First-principles data

diffusion of the Ni self-interstitial along the (111) twin boundary in MnP-type NiSi by r²SCAN (remark: not checked against measurements) => segregation energy referenced to the identical defect in bulk NiSi (negative values favor segregation) -1.17 eV